Calculated properties

Q: What does DFT (PBEsol) give for hafnium atoms randomly occupying silicon lattice sites in nickel silicide NiSi in Pnma (3.1 per 100 lattice sites, or 6% of the Si sites) (remark: many defects may have changed form on relaxing)?
A: The shortest Hf–Hf distance is 2.97 angstrom, the shortest Hf–Si distance is 2.64 angstrom, the shortest Hf–Ni distance is 2.43 angstrom, the shortest Si–Si distance is 2.46 angstrom, the shortest Si–Ni distance is 2.19 angstrom and the shortest Ni–Ni distance is 2.38 angstrom.